First-principles data

ordered Hf0.5Zr0.5Pd (No. 38) by r²SCAN -> hyperbolic window width 0.00 eV, average imaginary part of the interband relative permittivity (800–2500 nm) 44
Ni2Sc2Zn (No. 71) by r²SCAN -> hyperbolic window width 0.00 eV, average imaginary part of the interband relative permittivity (800–2500 nm) 33
AlY2 (No. 62) by r²SCAN -> hyperbolic window width 0.00 eV, average imaginary part of the interband relative permittivity (800–2500 nm) 34
NiRhY3 (No. 11) by r²SCAN -> hyperbolic window width 0.00 eV, average imaginary part of the interband relative permittivity (800–2500 nm) 35
Ag2BaGaSn (No. 129) by r²SCAN -> hyperbolic window width 0.18 eV, average imaginary part of the interband relative permittivity (800–2500 nm) 35
Ga2InSn (No. 123) by r²SCAN -> hyperbolic window width 0.00 eV, average imaginary part of the interband relative permittivity (800–2500 nm) 60
AgMg6Sc (No. 123) by r²SCAN -> hyperbolic window width 0.00 eV, average imaginary part of the interband relative permittivity (800–2500 nm) 54
Al2Au3Ga (No. 11) by r²SCAN -> hyperbolic window width 0.00 eV, average imaginary part of the interband relative permittivity (800–2500 nm) 42
AuBaCaZn (No. 38) by r²SCAN -> hyperbolic window width 0.00 eV, average imaginary part of the interband relative permittivity (800–2500 nm) 35
Au2BiPd (No. 59) by r²SCAN -> hyperbolic window width 0.00 eV, average imaginary part of the interband relative permittivity (800–2500 nm) 54
IrRu3Y2 (No. 194) by r²SCAN -> hyperbolic window width 0.00 eV, average imaginary part of the interband relative permittivity (800–2500 nm) 45
P2Rh7Y3 (No. 65) by r²SCAN -> hyperbolic window width 0.00 eV, average imaginary part of the interband relative permittivity (800–2500 nm) 39
Al4NiPd3 (No. 123) by r²SCAN -> hyperbolic window width 0.00 eV, average imaginary part of the interband relative permittivity (800–2500 nm) 5.7
AlGa2Sc2 (No. 127) by r²SCAN -> hyperbolic window width 0.00 eV, average imaginary part of the interband relative permittivity (800–2500 nm) 33
NS5Sc6 (No. 12) by r²SCAN -> hyperbolic window width 0.00 eV, average imaginary part of the interband relative permittivity (800–2500 nm) 23
Pd2Sn2Y (No. 139) by r²SCAN -> hyperbolic window width 0.00 eV, average imaginary part of the interband relative permittivity (800–2500 nm) 21
Au2Sn (No. 139) by r²SCAN -> hyperbolic window width 0.00 eV, average imaginary part of the interband relative permittivity (800–2500 nm) 33
Y2NiPt (P21/m) by r²SCAN -> hyperbolic window width 0.00 eV, average imaginary part of the interband relative permittivity (800–2500 nm) 36
Cu2LaMg (No. 59) by r²SCAN -> hyperbolic window width 0.00 eV, average imaginary part of the interband relative permittivity (800–2500 nm) 36
IrSe3Sn (No. 11) by r2SCAN+rVV10 -> hyperbolic window width 0.05 eV, average imaginary part of the interband relative permittivity (800–2500 nm) 10
Ag2Au3Mg4 (No. 12) by r²SCAN -> hyperbolic window width 0.00 eV, average imaginary part of the interband relative permittivity (800–2500 nm) 32
AgYZn3 (No. 63) by r²SCAN -> hyperbolic window width 0.00 eV, average imaginary part of the interband relative permittivity (800–2500 nm) 43
Au4Ge2La (No. 65) by r²SCAN -> hyperbolic window width 0.00 eV, average imaginary part of the interband relative permittivity (800–2500 nm) 32
Ca5Mg3 (No. 140) by r²SCAN -> hyperbolic window width 0.00 eV, average imaginary part of the interband relative permittivity (800–2500 nm) 25